Computed values

Within PBE, a film with its surfaces parallel to the (11-20) planes of AlBN2 (approximately 7 Å thick, indexed in the ordered unit cell, with In on the outermost Al sites) is found to have a VBM depth below vacuum of 4.06 eV.

Within rev-vdW-DF2, rhombohedral ordered PbS0.5Se0.5 (11-20) in R-3m, No. 166 (4.3-Å-thick slab) is found to have a CBM depth below vacuum of 3.21 eV.

monoclinic Cd3Se2S in Cc, No. 9 was studied in r2SCANh, where its computed band gap equals 1.75 eV.

Within PBE, the (100) surface of Ga3Al2AsSb4 in Imm2 (8.6 Å film) is found to have a CBM depth below vacuum of 4.14 eV.

A sheet of WMoSe4 in Pmma (1 layer) was studied in PBE+D3(BJ), where its enthalpy of formation equals -0.51 eV per atom.

A neutral S vacancy (site 3 of 6) in a sheet of Bi3SbS6 (30-atom supercell) was studied in PBE, where its thickness d from the bottommost to the topmost atom equals 5.419 Å, its avg. 1NN radial relaxation around the defect (+ outward, − inward) equals -0.214 Å and its largest displacement of a host atom equals 0.215 Å.

Within r2SCAN, orthorhombic BaI2 (001) (5.3-Å-thick slab) is found to have a CBM depth below vacuum of 2.45 eV.

Within PBE0@PBE, orthorhombic AgLiS (100) in Cmcm, No. 63 (4.5-Å-thick slab) is found to have a CBM depth below vacuum of 2.56 eV.